Computed values

- Cr8N (chromium nitride) (space group P4_2/mnm), neutral N vacancy, periodic cell with 36 atoms: DFT-r2SCAN (remark: doubtful) spin polarization around the Fermi energy -18.03 %, total spin magnetic moment of the cell 1.709 μ_B, max. atomic spin moment ms 2.219 μ_B
- Fe-Cu compound FeCu8 (space group I4/mmm), (100) surface, 7.6-Å-thick slab: DFT-r2SCAN (remark: not the ground state; doubtful) spin polarization around the Fermi energy -30.29 %
- Eu-Hg compound EuHg (space group Pm-3m), (110) surface, 13.4-Å-thick slab: DFT-PBEsol spin polarization around the Fermi energy 58.83 %, max. atomic spin moment ms 6.911 μ_B
- PbFCl-type CeOCl (100) surface (space group P4/nmm), 4.0-Å-thick slab: DFT-PBEsol spin polarization around the Fermi energy 99.94 %, max. atomic spin moment ms 0.891 μ_B
- Zr2CrN3 (zirconium chromium nitride) (space group Immm), (010) surface, 9.0-Å-thick slab: DFT-HSE06 (remark: doubtful) spin polarization around the Fermi energy -9.75 %
- MnFeBr4 (space group R-3m), neutral Br vacancy (next to 3 Fe), 24-atom cell: r²SCAN+rVV10 spin polarization around the Fermi energy -100 %, total spin magnetic moment of the cell 35 μ_B, max. atomic spin moment ms 4.593 μ_B
- Cr-Ir compound CrIr (space group P4/mmm), (110) surface, 16.8-Å-thick slab: DFT-r2SCAN (remark: doubtful: the run may have ended in a false, metastable or unconverged electronic or spin state) spin polarization around the Fermi energy 24.85 %, max. atomic spin moment ms 3.189 μ_B
- IrRhAl4, (010) film, about 7 Å thick (on the ordered crystal's own axes), with Co for the outermost Al: DFT-HSE06 (remark: doubtful) spin polarization around the Fermi energy 10.13 %
- V-Au compound VAu3 (space group Pm-3m): DFT-r2SCAN spin polarization around the Fermi energy 55.69 %, max. atomic spin moment ms 2.860 μ_B
- MnNi2 (space group I41/amd), (001) surface, 10.8 Å film: DFT-r2SCAN (remark: doubtful) spin polarization around the Fermi energy -62.91 %
- Cs2NaVI6 (cesium sodium vanadium iodide) (space group P-3m1), neutral Ar in an interstitial position, periodic cell with 30 atoms: r²SCAN+D3(BJ)-ATM spin polarization around the Fermi energy 81.82 %, total spin magnetic moment of the cell 6 μ_B, max. atomic spin moment ms 2.033 μ_B
- MnPd2In (space group Fm-3m), (110) surface, 4.5 Å film: DFT-r2SCAN spin polarization around the Fermi energy -3.20 %, max. atomic spin moment ms 4.419 μ_B
- Sc-Ru-Co compound Sc3Ru2Co (space group C2/m), Fe substitutional on Ru, on 1 of 8 sublattice sites: DFT-r2SCAN spin polarization around the Fermi energy -28.31 %, max. atomic spin moment ms 3.119 μ_B
- MgVGaO4 (space group Imma): r²SCAN+D3(BJ) spin polarization around the Fermi energy 99.98 %, max. atomic spin moment ms 1.629 μ_B
- Ta-V-Pd compound TaVPd6 (space group P4/mmm), Zr substitutional on Ta, on 1 of 4 sublattice sites: DFT-PBEsol (remark: doubtful: the average over energy may be far from the value at the Fermi level itself, and can even change the other way) spin polarization around the Fermi energy 82.42 %
- Co-Pd-Ni compound Co2PdNi (space group P3m1): DFT (LDA) spin polarization around the Fermi energy -56.93 %, max. atomic spin moment ms 1.776 μ_B